At the VASP (mBJ) level, BN (4H polytype, thickness 6 µm, dopant density 1E+16 cm-3) shows a breakdown voltage of 3750 V, a field required for an electron-initiated impact ionization coefficient of 10⁴/cm of 9.82 MV/cm and an Eth,h of 8.20 eV.
At the PBE bands corrected to HSE06 with PBE electron-phonon scattering, in energy-diffusion and device equations level, 10 µm of 3C-C, doped to 7e15 cm⁻³ shows a breakdown voltage of 1710 V.
According to VASP (PBE), 1-micron-thick AlAs with 1E15/cm³ doping has a breakdown voltage of 42.0 V and an electron ionization threshold energy of 2.98 eV.
According to PBE bands corrected to HSE06 with PBE electron-phonon scattering, in energy-diffusion and device equations, 10 µm of 3C-SiC, doped to 3.5e15 cm⁻³ has a breakdown voltage of 837 V and a peak electric field at breakdown of 1.14 MV/cm.
At the VASP (PBE) level, 3-micron-thick Al3InP4 with 1E15/cm³ doping shows a breakdown voltage of 162 V, an electron ionization threshold energy of 2.89 eV and an electron drift velocity vd at breakdown of 0.703 10⁷ cm/s.
According to VASP (PBE), 0.5-micron-thick InP with 1E15/cm³ doping has a breakdown voltage of 20.6 V, a log10(J_tunnel) at VBR of 2.29 A/cm² and an electron drift velocity vd at breakdown of 0.615 10⁷ cm/s.
According to VASP (mBJ), a 30 µm thick 2H-AlN layer with a doping concentration of 2 × 10¹⁵ cm⁻³ has a breakdown voltage of 17100 V, a log10(J_tunnel) at VBR of -11.7 A/cm² and a field required for an electron-initiated impact ionization coefficient of 10⁴/cm of 6.76 MV/cm.
At the PBE bands corrected to HSE06 with PBE electron-phonon scattering, in energy-diffusion and device equations level, a 10 µm thick 2H-GaN layer with a doping concentration of 7 × 10¹⁵ cm⁻³ shows a breakdown voltage of 1320 V.
At the diode avalanche simulation with ionisation coefficients from HSE06-matched PBE bands and PBE phonons level, 1.38-micron-thick (GeSi)(Si) with 2E15/cm³ doping shows a breakdown voltage of 40.9 V.